| Compound | Symmetry | System | Theory | Remark | Result |
|---|---|---|---|---|---|
| clean Ru(0001) | - | Al atom (in CH3Al; bonded to C, and to 3 Ru of the surface) of reacted AlHMe2 (split into CH4Al (on Ru) and CH3 (on Ru)), adsorption density 0.99 nm⁻² | r2SCAN ΔSCF on r2SCAN+rVV10 geometries | its lab check passed, but had no case like this; its calibration, in a metal, may not carry over; other products may be lower | Al 2p3/2 XPS peak position on a Fermi-referenced binding-energy scale calibrated with one measured line 72.20 eV |
| beta-silicon nitride | P6₃/m, no. 176 | tantalum interstitial, lowest-energy configuration for each charge state | HSE06 | the supercell may bias an open shell's anisotropy; not checked against measurements | min eig(P_ij), elastic dipole tensor, q = +2, E_F − E_VBM = 0 (positive for expansion) 4.3 eV; intermediate principal component of the defect elastic dipole in charge state +2, Fermi energy at the valence-band maximum, positive for a defect that expands the host 6.9 eV; largest principal value of the elastic dipole tensor in charge state +2 with the Fermi level at the VBM (positive for lattice expansion) 6.9 eV |
| Si(100) 2×1 with both atoms of every dimer bearing one H | - | etch step (*Si)2(*SiH)SiF + HF(g) + HF(g) → (*Si)(*SiH)SiF2 + *SiH + HF(g) (HF breaking the Si-Si back bond, with a second HF as the proton's relay), 1.18 nm² surface cell | rev-vdW-DF2//r2SCAN+rVV10 | not checked against measurements | ΔE_co-ads of the two molecules prior to reaction (negative means binding) -0.70 eV; energy change of reaction, separated reactants to products after desorption -0.74 eV; E(adsorbed products) − E(separated reactants) -0.99 eV; E_des(product) 0.25 eV |
| surface step CH₃CH(ads) → CH₃(ads) + CH(ads) on CsCl-structured RuSi(110) with mixed Ru/Si termination | - | - | harmonic transition-state theory on RPBE//rev-vdW-DF2 | - | log10 of the forward rate constant in s⁻¹ at 200 °C 0.2; log10 of the forward rate constant in s⁻¹ at 300 °C 2.4; log10 of the forward rate constant in s⁻¹ at 400 °C 4.0; log10 of the reverse rate coefficient in s⁻¹ per surface site at 300 °C, for unit coverages of the reacting species 4.5 |
| InGaZnO₄ (amorphous, quench rate = 3 K/ps) | - | O atom (bonded to 1 In, 2 Ga and 1 Zn; 3.74 Å from the defect) at an O vacancy holding one H (charge -1; as H on metal; the missing O was bonded to 3 In; nearest metals In at 1.6 Å, In at 2.1 Å, In at 2.2 Å, Ga at 2.9 Å and Ga at 3.5 Å) | LAK on r2SCAN geometries | such values missed their lab check; a learned potential made the glass; metals trap two of the electrons, and in HSE06 such forms are almost never as stable as charge +1 | C_Q (e²qQ/h) of ¹⁷O -2.21 MHz |
| *AlHF₂ → *AlF₂ + *H over Mo(110) | - | - | harmonic transition-state theory on optB88-vdW//rev-vdW-DF2 | the same calculation in rev-vdW-DF2 missed its lab check on barriers; a bond is so stretched that an adsorbate may be little more than its pieces | log10 of the forward rate constant in s⁻¹ at 200 °C 12.9; log10 of the forward rate constant in s⁻¹ at 300 °C 13.0; log10 of the forward rate constant in s⁻¹ at 400 °C 13.0 |
| H⁺ fragment ion production via e⁻ + P(O)H₂ → P(O)H + H⁺ + 2e⁻ in the gas phase | - | - | r2SCAN-D4//ωB97X-D3(BJ) | not checked against measurements | thermochemical threshold at 0 K 15.94 eV |
| CH₃CNCH₃(ads) on IrAl(110) with Al/Ir termination | - | - | rev-vdW-DF2 | this method missed its lab check | formation energy E_f with respect to gaseous CH₄, NH₃ and H₂ 2.04 eV |
| the gas-phase dissociation Ta(tBu)F4⁻ → Ta(tBu)F3⁻ + F | - | - | ωB97M-V//ωB97X-D3(BJ) | not checked against measurements | energy change on dissociation at 0 K 5.95 eV |
| RhSi thermal ALD with sequential RhF₆ and SiH₃Cl pulses on Si-terminated RhSi(011) (MnP-type cell with b < a < c) | - | doses: 10 Pa for 2 s then 100 Pa for 10 s, with 5 s purges | a mean-field microkinetic model on optB88-vdW//rev-vdW-DF2 (worse than guessing on published processes) | this model missed its lab check; some by-products' volatility is assumed; saturation is unsure, as dense layers rebuild the surface; self-limited growth; the amount may depend on the film's assumed reach | net Rh gain per ALD cycle at a substrate temperature of 200 °C 9.7 atoms/nm²; net Si gain per ALD cycle at a substrate temperature of 200 °C 13 atoms/nm²; net Rh gain per ALD cycle at a substrate temperature of 300 °C 12 atoms/nm²; net Si gain per ALD cycle at a substrate temperature of 300 °C 15 atoms/nm²; net Rh gain per ALD cycle at a substrate temperature of 400 °C 11 atoms/nm²; net Si gain per ALD cycle at a substrate temperature of 400 °C 15 atoms/nm² |
| addition of H₂O to [Al(C₁₀H₁₂N₂O₈)]⁻ with loss of H⁺ to form [Al(C₁₀H₁₂N₂O₈)(OH)]²⁻ in aqueous media | - | ligand, in any protonation state: ethylenediaminetetraacetate | r2SCAN-D4/SMD//B3LYP-D4 with no outer waters and a literature proton hydration energy | the same calculation in ωB97M-V/SMD missed its lab check; the method's mean absolute error on like measurements is 4.0 log units | acidity constant pK_a at 25 °C 12.6 |
| substitutional N at a site 2.1 Å below the Cu(111) surface | - | N does not stay on-site when relaxed | RPBE on rescaled rev-vdW-DF2 geometries | the same calculation in rev-vdW-DF2 missed its lab check on pure metals | energy change on replacing one copper atom with nitrogen drawn from gaseous NH₃ less 3/2 H₂, the removed atom going to solid copper 3.51 eV; E_seg (vs. equivalent site 4.1 Å deep, negative when this site is preferred) -0.25 eV |
| low quartz (silicon dioxide) | - | complex of substitutional zirconium on the silicon site and substitutional fluorine on the oxygen site, charge -1, atom: O with 1 Si at 1.60 Å and 1 Zr at 1.96 Å, 2.0 Å from the defect | r²SCAN | - | ground-state partial charge on oxygen from Bader analysis -1.46 e; shift in the QTAIM atomic charge of O from its value in the defect-free crystal 0.16 e |
| gaseous YF3⁻ | - | doublet, anion of: yttrium trifluoride | ωB97X-D3(BJ) | - | ZPE correction 0.120 eV |
| Al(hfac)I2 adsorbed on Al-terminated θ-CuAl2(001) | - | hfac: hexafluoroacetylacetonate | RPBE//rev-vdW-DF2 | the same calculation in rev-vdW-DF2 missed its lab check; an adsorbate has partly split; some starts fell apart, so it may be short-lived | ΔE_ads (negative for stable adsorption) -1.04 eV; formation energy (against Al(s), HI(g), H2O(g), CH4(g), HF(g) and H2(g)) 6.94 eV |
| gas-phase reaction SiH2Br2 + NH3 → SiH2Br(NH2) + HBr | - | - | CCSD(T)//PBE0-D3(BJ) | not checked against measurements; the barrier from the reactants' complex may be much higher | apparent enthalpy barrier of the single step at 298 K, relative to infinitely separated reactants 25.0 kJ/mol |
| interstitial H near the interface of amorphous HfO2 on amorphous In2O3 | - | 3.0 Å into the amorphous HfO2 from interface 2, bonded to 1 O at charge +1, bonded to 3 Hf at charge -1, Fermi level at the VBM of amorphous In2O3, against H2 molecules | r²SCAN | one site in one model; not converged with the cell's size; not checked against measurements | defect formation energy E_f for q = -1 3.45 eV |
| non-crystalline In–Ga–Zn oxide with [In]:[Ga]:[Zn] = 3:1:2 | - | O atom (bonded to 2 In, 1 Ga and 1 Zn; 3.84 Å from the defect) at an O vacancy (charge 0; the missing O was bonded to 1 In and 3 Zn; nearest metals In at 1.7 Å, Zn at 2.0 Å, Zn at 2.3 Å, Zn at 2.5 Å and Zn at 3.4 Å) | r²SCAN | not checked against measurements; a learned potential made the glass; it may ionize in a larger cell; with the core hole its sign may differ | initial-state O 1s core-level shift (CLS) from the mean O binding energy in the defect-free film 0.00 eV; initial-state O 1s core-level binding energy shift relative to the same atom in the defect-free structure -0.07 eV |
| TiN(001)/a-SiO₂/TiN(001) stack with 1.7 extra O atoms per nm² | - | added C atom (bonded to 3 Si at 1.74 to 1.81 Å; 2.7 Å into the amorphous SiO2 from the electrode's outer plane) at C on O's site (2.7 Å into the amorphous SiO2 from the electrode's outer plane) in a stack | r2SCAN ΔSCF | atoms' shifts narrowly missed their lab check; one small model of the interface; atoms move off their sites; the oxide's binding energies are probably too high | Fermi-level-referenced C 1s binding energy (calibrated with one measured line) 281.93 eV |
| m-zirconium oxide | - | substitutional manganese on the zirconium site | DD-RSH-CAM | the carriers may be the host's own; a charge may not be stable; a further charge may be stable; this method missed its lab check | max. stable charge state q 3 e |
| wurtzite AlN with Er on 41.7% of the cation sites | - | stress-free, one quasi-random Al28Er20N48 cell, lowest unconstrained path found for polarization reversal in 48 formula units | LDA | not checked against measurements | ferroelectric switching energy barrier 45.0 meV per formula unit |
| the aqueous cleavage of the Si-N bond of SiF3-N(SiH3)2 (a cluster model of silicon nitride) by water (helped by HF) | - | 3 further explicit waters, etchant at 1 mol/L, associative path | ωB97M-V/SMD//B3LYP-D4 | this method missed its lab check | relative electronic energy of the pre-reactive complex (separated reactants set to zero) -31.8 kJ/mol; ΔE_el(separated reactants → TS1, Si–F formation + H transfer) -28.8 kJ/mol; electronic energy of INT1 (adduct) relative to the isolated reactants -78.3 kJ/mol; relative electronic energy of TS2 (H transfer, separated reactants as zero) -40.7 kJ/mol; electronic energy ΔE of intermediate 2 (adduct) referenced to the free reactants -63.0 kJ/mol; electronic energy of TS3 (Si–O bond formation) relative to separated reactants -57.3 kJ/mol |
| GaAs(100)-(2×2), ending in As dimers with one H each | - | etch step *AsH + HF(g) → F (on 2 Ga) + *AsH-H (HF splitting its H-F bond), 1.28 nm² surface cell | transition-state theory on rev-vdW-DF2//r2SCAN+rVV10 | not checked against measurements | log10 of the reaction rate per free site (s⁻¹) from the gas at 1 Torr and 25 °C -6.2; log10 of the reaction rate per free site (s⁻¹) from the gas at 1 Torr and 250 °C -2.3; log10 of the reaction rate per free site (s⁻¹) from the gas at 1 Torr and 600 °C -0.2; log10 of the rate constant (s⁻¹) from the adsorbed state at 25 °C -1.1; log10 of the rate constant (s⁻¹) from the adsorbed state at 250 °C 4.3 |
| gas-phase dissociative attachment (e + YBr₂(NH₂) → NH₂⁻ + YBr₂) | - | - | r2SCAN-D4//ωB97X-D3(BJ) | not checked against measurements | thermochemical threshold at 0 K 3.69 eV |